According to r²SCAN+rVV10, Ba3Pd4Bi2Sb2 (P-3m1) has a DOS at E_F with SOC of 0.51 per eV per atom.
At the r2SCAN level, Sc₁₂C₅S (C2/m) shows a scandium 3d occupation number per atom of 1.7, a DOS-weighted average of E − E_F over occupied Sc 3d states of -1.95 eV, a carbon 2p occupation number per atom of 3.5, a DOS-weighted average of E − E_F over occupied C 2p states of -2.44 eV, a sulfur 3p occupation number per atom of 4.7 and a DOS-weighted average of E − E_F over occupied S 3p states of -5.40 eV.
At the r²SCAN shifted to the HSE06 gap+SOC level, TlPb₂YBr₈ (P2/m) shows a static refractive index n(0) of 2.10, an optical permittivity ε_opt of 4.40, a refractive index n (λ = 589 nm) of 2.21, a long-wavelength birefringence of 0.055, a birefringence at 589 nm of 0.054 and a reciprocal dispersive power of 12.
According to r²SCAN+rVV10, Na₃PdBr₆ (R-3) has a nearest-neighbour bond length d(Pd–Br) of 2.54 Å and a nearest-neighbour bond length d(Na–Br) of 2.90 Å.
According to r2SCAN, Ti₂CrCo (P4/mmm) has an ε_2 at 3 eV excluding the intraband (Drude) term of 22 and an ε_2 at 5 eV excluding the intraband (Drude) term of 10.
At the r2SCAN level, LaEuH5 (I41md) shows an ε_2 at 3 eV excluding the intraband (Drude) term of 0.98 and an ε_2 at 5 eV excluding the intraband (Drude) term of 5.9.
At the r²SCAN+U level, Ti₄V₂O₉ (Cc) shows a stiffness matrix element C11 of 305 GPa, a stiffness matrix element C12 of 144 GPa, a stiffness matrix element C13 of 150 GPa, a stiffness matrix element C22 of 309 GPa, a stiffness matrix element C23 of 150 GPa and a stiffness matrix element C33 of 278 GPa.
According to r2SCAN, FeNi4Pt4 (I4/mmm) has an ε_2 at 0.5 eV excluding the intraband (Drude) term of 75, an ε_2 at 0.75 eV excluding the intraband (Drude) term of 46, an ε_2 at 1 eV excluding the intraband (Drude) term of 46, an ε_2 at 1.25 eV excluding the intraband (Drude) term of 41, an ε_2 at 1.5 eV excluding the intraband (Drude) term of 41 and an ε_2 at 2 eV excluding the intraband (Drude) term of 26.